Calculated properties

Q: What does HSE06 on r2SCAN geometries give for a Zn atom (bonded to 3 O; to 4 O without the defect; 2.44 Å from the defect) at an O vacancy (charge 0; the missing O was bonded to 1 Ga and 3 Zn; nearest metals Zn at 1.6 Å, Ga at 1.6 Å, Zn at 2.4 Å, Zn at 2.4 Å and Ga at 3.2 Å) in amorphous gallium-zinc oxide (1:5 Ga:Zn) (remark: such values missed their lab check; a learned potential made the glass)?
A: The C_Q (e²qQ/h) of ⁶⁷Zn is 46.7 MHz.